Computed values

[anisotropic Eliashberg theory in r2SCAN] B₆C₆LiMgNa₂ in Cm: superconducting temperature by anisotropic Eliashberg theory in r2SCAN = 64.6 K
[anisotropic Eliashberg theory in r2SCAN] MoSc₂Tc₃ in P6₃/mmc: superconducting temperature by anisotropic Eliashberg theory in r2SCAN = 5.4 K